Calculated properties

Zn2CuPt9 [P4/mmm, tetragonal], substitutional Mg impurity at the Zn site (Mg_{Zn}), 1 in 8 / PET-MAD-S 1.6 (machine-learned potential) / substitutional energy -0.96 eV
ZnSr2Sb2 [Ibam, orthorhombic], substitutional Te impurity at the Sb site (Te_{Sb}), 1 in 12 / optB88-vdW (remark: doubtful: it includes the strain energy of another functional's geometry) / substitutional energy -0.66 eV
Al8Cu4Zr [C2/m, monoclinic], substitutional Ga impurity at the Al site (Ga_{Al}) (12-fold site), 1 in 16 / r2SCAN+D3(BJ) (remark: doubtful: it includes the strain energy of another functional's geometry) / substitutional energy 0.25 eV
pyrochlore Nb2Ca2O7, substitutional Ba impurity at the Nb site (Ba_{Nb}), 1 in 8 / MS0 (remark: doubtful: it includes the strain energy of another functional's geometry) / substitutional energy 6.97 eV